Compound & Space group & Functional & Result \\
\hline
Sr3Ru2O9 & P-1 & r2SCAN meta-GGA & shortest Ru–O distance 1.77 Å; shortest Sr–O distance 2.43 Å \\
CaFe$_2$Sb$_2$(PO$_4$)$_6$ & #148 & r2SCAN+U & shortest P–O distance 1.50 Å; shortest Fe–O distance 1.94 Å; shortest Sb–O distance 1.95 Å; shortest Ca–O distance 2.43 Å \\
NbVO$_5$ & #129 & r2SCAN meta-GGA & shortest V–O distance 1.70 Å; shortest Nb–O distance 1.77 Å \\
Na$_2$Bi$_8$Se$_{13}$ & #12 & r2SCAN+rVV10 & shortest Bi–Se distance 2.71 Å; shortest Na–Se distance 3.03 Å \\
MnCl2·2H2O & C2/m & r2SCAN+U+rVV10 & shortest O–H distance 0.97 Å; shortest Mn–O distance 2.13 Å; shortest H–Cl distance 2.22 Å \\
Cs$_2$SiAs$_2$ & #72 & r2SCAN+rVV10 & shortest Si–As distance 2.39 Å; shortest Cs–As distance 3.58 Å \\
Sr$_2$Mg$_2$P$_3$ & #12 & r2SCAN meta-GGA & smallest phosphorus–phosphorus separation d$_{min}$ 2.29 Å; shortest Mg–P distance 2.52 Å; shortest Sr–P distance 3.07 Å \\
Ba$_4$SnTe$_5$ & #79 & r2SCAN+rVV10 & shortest Sn–Te distance 2.96 Å; shortest Ba–Te distance 3.46 Å \\
Na3BO3 & P21/c & r2SCAN meta-GGA & shortest B–O distance 1.39 Å; shortest Na–O distance 2.26 Å \\
Zr$_9$Ni$_2$P$_4$ & #127 & r2SCAN meta-GGA & shortest Ni–P distance 2.31 Å; shortest Zr–Ni distance 2.69 Å; shortest Zr–P distance 2.72 Å \\
Rb$_2$SrP$_2$O$_7$ & #15 & r2SCAN meta-GGA & shortest P–O distance 1.51 Å; shortest Sr–O distance 2.48 Å; shortest Rb–O distance 2.86 Å \\
AgMg$_2$InSe$_4$ & #8 & r2SCAN+rVV10 & shortest Mg–Se distance 2.52 Å; shortest In–Se distance 2.54 Å; shortest Ag–Se distance 2.58 Å \\
HfGeTe & #129 & r2SCAN+rVV10 & smallest germanium–germanium separation d$_{min}$ 2.73 Å; shortest Hf–Ge distance 2.84 Å; shortest Hf–Te distance 2.96 Å \\
Zn$_2$BeO$_3$ & #44 & r2SCAN meta-GGA & shortest Be–O distance 1.63 Å; shortest Zn–O distance 1.96 Å \\
NaH6TeO6F & R3 & r2SCAN+rVV10 & shortest H–O distance 0.99 Å; shortest H–F distance 1.48 Å; shortest Te–O distance 1.92 Å; shortest Na–O distance 2.33 Å \\
ThPSe & #129 & r2SCAN meta-GGA & smallest phosphorus–phosphorus separation d$_{min}$ 2.90 Å; shortest Th–P distance 2.93 Å; shortest Th–Se distance 3.06 Å \\
Ba$_2$Gd(BO$_3$)$_2$Cl & #11 & r2SCAN meta-GGA & shortest B–O distance 1.35 Å; shortest Gd–O distance 2.29 Å; shortest Ba–O distance 2.63 Å; shortest Ba–Cl distance 3.20 Å \\
Cu$_2$CdGeTe$_3$S & #8 & r2SCAN+rVV10 & shortest Cu–S distance 2.27 Å; shortest Ge–S distance 2.30 Å; shortest Cu–Te distance 2.56 Å; shortest Cd–S distance 2.58 Å \\
K$_2$MnP$_2$S$_6$ & #14 & r2SCAN+rVV10 & shortest P–S distance 2.02 Å; shortest Mn–S distance 2.60 Å; shortest K–S distance 3.19 Å \\
TlBa$_2$(OH)$_7$ & #15 & r2SCAN meta-GGA & shortest O–H distance 0.96 Å; shortest Tl–O distance 2.18 Å; shortest Ba–O distance 2.66 Å \\
Ba$_3$Sc$_2$O$_6$ & #139 & r2SCAN meta-GGA & shortest Sc–O distance 1.96 Å; shortest Ba–O distance 2.66 Å \\
Sr4Ru2O9 & P321 & r2SCAN meta-GGA & shortest Ru–O distance 1.85 Å; shortest Sr–O distance 2.45 Å \\
RhSbO$_4$ & #109 & r2SCAN meta-GGA & shortest Sb–O distance 1.97 Å; shortest Rh–O distance 2.01 Å \\
Sr3IrO6 & R-3 & r2SCAN meta-GGA & shortest Ir–O distance 1.94 Å; shortest Sr–O distance 2.45 Å \\